Simulation summary

crystal; symmetry; theory; result
SmZrN2 (samarium zirconium nitride); R-3m, no. 166; PBEsol; "crystal density 8.28 g/cc; energy relative to competing phases 43 meV/atom; N(EF) 0.22 per eV per atom"
Mn2SiB2; Cmmm, no. 65; r2SCAN; "crystal density 5.83 g/cc; energy relative to competing phases 77 meV/atom; cohesive energy per atom 5.00 eV atom⁻¹; N(EF) 0.17 per eV per atom"